{"formula": "TiCu2", "sg": "Cmcm", "xc": "DFT-LDA", "density of states within about 0.2 eV of the Fermi level [states/eV per atom]": 0.549}
{"formula": "VNi6Cd", "sg": "P4/mmm", "xc": "N12", "density of states within about 0.2 eV of the Fermi level [states/eV per atom]": 0.864}
{"formula": "Li3Zn", "sg": "I4/mmm", "case": "on the lattice of Pd3Zn", "xc": "OFR2", "density of states within about 0.2 eV of the Fermi level [states/eV per atom]": 0.362, "mean Fermi velocity [10⁵ m/s]": 8.580}
{"formula": "GaB4As3Sb2", "sg": "R3m", "xc": "r2SCAN meta-GGA", "density of states within about 0.2 eV of the Fermi level [states/eV per atom]": 0.169}
{"formula": "TiV", "sg": "Cmmm", "case": "on the lattice of TiNb", "xc": "PBEsol+SOC", "density of states within about 0.2 eV of the Fermi level [states/eV per atom]": 2.179, "largest spin moment on one atom [μB]": 0.950, "largest orbital moment on one atom, in size [μB]": 0.016}
{"formula": "Sr3AlO", "sg": "Pm-3m", "xc": "LAK", "density of states within about 0.2 eV of the Fermi level [states/eV per atom]": 0.838}
{"formula": "Mo3AlGa2Sb3", "sg": "Fmm2", "case": "-2.4% biaxial strain in the (100) plane", "xc": "HSE06 hybrid DFT", "density of states within about 0.2 eV of the Fermi level [states/eV per atom]": 0.053, "energy relative to the unstrained cell [meV/atom]": 26.19, "mean in-plane stress, positive in tension [GPa]": -10.97}
{"formula": "CuS", "sg": "Pmmn", "xc": "HSE12s", "density of states within about 0.2 eV of the Fermi level [states/eV per atom]": 0.728, "mean Fermi velocity [10⁵ m/s]": 4.144}
{"formula": "SrAuGe3", "sg": "I4mm", "xc": "WC", "density of states within about 0.2 eV of the Fermi level [states/eV per atom]": 0.264}
{"formula": "Zr2CoSi2", "sg": "C2/m", "case": "-3% uniaxial strain along [100]", "xc": "r2SCAN+SOC", "density of states within about 0.2 eV of the Fermi level [states/eV per atom]": 0.629}
{"formula": "Mo2SeTe3", "sg": "Pm", "case": "-3% uniaxial strain along [100]", "xc": "rVV10", "density of states within about 0.2 eV of the Fermi level [states/eV per atom]": 0.243, "energy relative to the unstrained cell [meV/atom]": 8.032, "uniaxial stress, positive in tension [GPa]": -3.420}
{"formula": "GeSi6C", "sg": "P3m1", "case": "+1.5% biaxial strain in the (0001) plane", "xc": "r2SCAN+rVV10", "density of states within about 0.2 eV of the Fermi level [states/eV per atom]": 0.059}
{"formula": "VNbMoP3", "sg": "R3", "case": "+0.8% biaxial strain in the (0001) plane", "xc": "r2SCAN meta-GGA", "density of states within about 0.2 eV of the Fermi level [states/eV per atom]": 0.484, "energy relative to the unstrained cell [meV/atom]": 1.484, "mean in-plane stress, positive in tension [GPa]": 2.188}
{"formula": "LaAlPAs", "sg": "P-4m2", "case": "on the lattice of InAlPAs", "xc": "DFT (PBEsol)", "density of states within about 0.2 eV of the Fermi level [states/eV per atom]": 0.160}
{"formula": "TiSnO", "sg": "P3m1", "xc": "rVV10", "density of states within about 0.2 eV of the Fermi level [states/eV per atom]": 0.536, "mean Fermi velocity [10⁵ m/s]": 3.728}
{"formula": "NbGe2", "sg": "I4/mmm", "xc": "HSE06 hybrid DFT", "density of states within about 0.2 eV of the Fermi level [states/eV per atom]": 0.252, "mean Fermi velocity [10⁵ m/s]": 8.435, "shear modulus (Hill average) [GPa]": 120.5, "Young's modulus (Hill average) [GPa]": 288.7, "elastic constant C11 [GPa]": 242.7, "elastic constant C12 [GPa]": 138.7}